{"compound": "dissociation of adsorbed Al(CH3)3 into adsorbed Al(CH3)2 and CH3 on mixed Al/Co-terminated CoAl(110) precovered with 14.3 aluminum atoms per nm²", "system": "in-plane cell area 0.91 nm²", "method": "r2SCAN+rVV10//rev-vdW-DF2", "remark": "the same calculation in rev-vdW-DF2 missed its lab check on clean surfaces' barriers; an adsorbed state may be short-lived; no saddle, as the path falls straight to the products; the slab's lower magnetic state isn't used; DFT didn't follow the whole path; the top lies below the separated reactants or products", "peak energy of the proposed pathway relative to the adsorbed products at infinite separation [eV]": 0.19}
{"compound": "bond-breaking step MoCl5* → MoCl4* + Cl* on chlorine-precovered molybdenum (321), 7.2 Cl nm⁻²", "system": "in-plane cell area 1.11 nm²", "method": "r2SCAN+rVV10//rev-vdW-DF2", "remark": "the same calculation in rev-vdW-DF2 missed its lab check on clean surfaces' barriers; the layer rearranges into a higher form than its reference, and a lower one may exist; an adsorbed state may be short-lived; it may split as it lands; the barrier may be too high, as the path starts above the reactants' lowest state; no saddle was found on the path", "peak energy of the proposed pathway relative to the adsorbed products at infinite separation [eV]": 2.33}
{"compound": "SiH4* → SiH3* + H* over RuSi(110) in the CsCl structure type, Ru/Si-terminated, carrying 16.5 Ru/nm²", "system": "in-plane cell area 0.97 nm²", "method": "RPBE//rev-vdW-DF2", "remark": "the program warned about an electronic state; no saddle, as the path falls straight to the products; a reactant or product has no intact minimum; further bonds break past the saddle", "peak energy of the proposed pathway relative to the adsorbed products at infinite separation [eV]": 0.22, "peak energy of the proposed reaction pathway with respect to the gaseous reactant [eV]": -1.98}
{"compound": "the reaction Si3H8* → SiH3SiH2* + SiH3* on Si-terminated tetragonal MoSi2(112) precovered with 14.5 F per nm²", "system": "1.24 nm² cell", "method": "optB88-vdW//rev-vdW-DF2", "remark": "the same calculation in rev-vdW-DF2 missed its lab check on clean surfaces' barriers; the surface itself rearranges; the layer rearranges into a higher form than its reference, and a lower one may exist; an adsorbed state may be short-lived; the layer has a lower arrangement that the search missed; counts from the reactant's rearranged layer; may include a further rebuilding of the surface; no saddle, and the path may rise further", "peak energy of the proposed pathway relative to the adsorbed products at infinite separation [eV]": 1.95}
{"compound": "SiH4* dissociation to SiH3* + H* on Cl/Rh(211) with 5.6 Cl atoms/nm²", "system": "in-plane cell area 1.07 nm²", "method": "RPBE//rev-vdW-DF2", "remark": "an adsorbed state may be short-lived; no saddle, as the path falls straight to the products", "peak energy of the proposed pathway relative to the adsorbed products at infinite separation [eV]": 1.78}
{"compound": "the reaction Si3H8* → SiH3SiH2* + SiH3* on Si-terminated NiSi2(111) precovered with 8.7 Cl per nm²", "system": "1.15 nm² cell", "method": "rev-vdW-DF2", "remark": "this method missed its lab check on clean surfaces' barriers; the surface itself rearranges; the layer rearranges into a higher form than its reference, and a lower one may exist; an adsorbed state may be short-lived; no saddle, and the path may rise further", "peak energy of the proposed pathway relative to the adsorbed products at infinite separation [eV]": 1.41}
{"compound": "the reaction Si2H6* → SiH3SiH2* + H* on Si-terminated NbSi2(10-12) precovered with 5.2 I per nm²", "system": "1.53 nm² cell", "method": "RPBE//rev-vdW-DF2", "remark": "the layer rearranges into a higher form than its reference, and a lower one may exist; no saddle, as the path falls straight to the products", "peak energy of the proposed pathway relative to the adsorbed products at infinite separation [eV]": 0.68}